Simulation summary

- clean Al(111), ordered monolayer of the alkyne C20H38 (R-C≡CH → RCC* + ½ H2, R = octadecyl), coverage 4.84 molecules nm⁻², 1 per surface cell: BEEF-vdW on rev-vdW-DF2 geometries (remark: this kind of calculation missed its lab check; such changes were mostly too negative; a thicker slab binds a little more weakly) work function difference (coated minus uncoated) -1.39 eV
- clean Ag(111), ordered monolayer of the carboxylic acid C12H25NO2 (R-COOH → RCOO* + ½ H2, R = 11-aminoundecyl), coverage 5.56 molecules nm⁻², 2 per surface cell: BEEF-vdW on rev-vdW-DF2 geometries (remark: this kind of calculation missed its lab check; such changes were mostly too negative) work function difference (coated minus uncoated) -0.46 eV
- clean Ni(111), ordered monolayer of the phosphonic acid C11H26NO3P (R-PO(OH)2 → RPO3H* + ½ H2, R = 11-aminoundecyl), coverage 4.81 molecules nm⁻², 1 per surface cell: BEEF-vdW on rev-vdW-DF2 geometries (remark: this kind of calculation missed its lab check; such changes were mostly too negative) work function difference (coated minus uncoated) -1.67 eV
- bare ZnO(101̄0) in the wurtzite structure, ordered monolayer of the phosphonic acid C10H6F17O3P (R-PO(OH)2 → RPO3H* + H*, R = 1H,1H,2H,2H-perfluorodecyl, H* on a surface anion), coverage 1.99 molecules nm⁻², 1 per surface cell: BEEF-vdW on rev-vdW-DF2 geometries (remark: this kind of calculation missed its lab check; such changes were mostly too negative) coating-induced work function change Δφ from the vacuum level shift under flat-band conditions 0.55 eV
- clean Pt(111), ordered monolayer of C6H6O (R-OH → RO* + ½ H2, R = phenyl), coverage 4.28 molecules nm⁻², 2 per surface cell: optB88-vdW on rev-vdW-DF2 geometries (remark: this kind of calculation missed its lab check; such changes were mostly too negative; noisy by about 0.05 eV) work function difference (coated minus uncoated) -1.39 eV
- bare β-Ga2O3(010), ordered monolayer of the thiol C12H26S (R-SH → RS* + H*, R = dodecyl, H* on a surface anion), 4.37 molecules per nm², 3 per cell: BEEF-vdW on rev-vdW-DF2 geometries (remark: this kind of calculation missed its lab check; such changes were mostly too negative; includes a rearrangement of the surface) coating-induced work function change Δφ from the vacuum level shift under flat-band conditions -2.08 eV
- clean (1̄11) surface of monoclinic ZrO₂, ordered monolayer of the phosphonic acid C6H2F5O3P (R-PO(OH)2 → RPO3H* + H*, R = pentafluorophenyl, H* on a surface anion), coverage 2.25 molecules nm⁻², 1 per surface cell: optB88-vdW on rev-vdW-DF2 geometries (remark: this kind of calculation missed its lab check; such changes were mostly too negative; protons moved, so the layer isn't quite the equation's product) coating-induced work function change Δφ from the vacuum level shift under flat-band conditions 0.16 eV
- clean (101̄0) facet of GaN, ordered monolayer of the carboxylic acid C13H26O2 (R-COOH → RCOO* + H*, R = dodecyl, H* on a surface anion), coverage 4.06 molecules nm⁻², 2 per surface cell: r²SCAN+rVV10 on rev-vdW-DF2 geometries (remark: this kind of calculation missed its lab check; such changes were mostly too negative) coating-induced work function change Δφ from the vacuum level shift under flat-band conditions -0.89 eV
- hydroxylated α-Al2O3(1-102), with 4.1 terminal OH and 4.1 bridging OH per nm², ordered monolayer of the aminosilane C10H17NSi (O-H* + R-SiMe2(NMe2) → O-SiMe2R* + HNMe2, R = phenyl), 2.74 molecules per nm², 2 per cell: optB88-vdW on rev-vdW-DF2 geometries (remark: this kind of calculation missed its lab check; such changes were mostly too negative) coating-induced work function change Δφ from the vacuum level shift under flat-band conditions 0.11 eV
- clean hexagonal La₂O₃(0001), ordered monolayer of the thiol C12H26S (R-SH → RS* + H*, R = dodecyl, H* on a surface anion), coverage 2.99 molecules nm⁻², 2 per surface cell: rev-vdW-DF2 (remark: this kind of calculation missed its lab check; such changes were mostly too negative; includes a rearrangement of the surface) coating-induced work function change Δφ from the vacuum level shift under flat-band conditions -0.11 eV
- pristine (110) surface of rutile TiO₂, ordered monolayer of the carboxylic acid C19H38O2 (R-COOH → RCOO* + H*, R = octadecyl, H* on a surface anion), coverage 3.49 molecules nm⁻², 2 per surface cell: optB88-vdW on rev-vdW-DF2 geometries (remark: this kind of calculation missed its lab check; sensitive to the slab's thickness; such changes were mostly too negative) coating-induced work function change Δφ from the vacuum level shift under flat-band conditions -1.30 eV
- clean Ta(110), ordered monolayer of the alkyne C14H26 (R-C≡CH → RCC* + ½ H2, R = dodecyl), coverage 5.21 molecules nm⁻², 2 per surface cell: optB88-vdW on rev-vdW-DF2 geometries (remark: this kind of calculation missed its lab check; such changes were mostly too negative; noisy by about 0.05 eV) work function difference (coated minus uncoated) -0.89 eV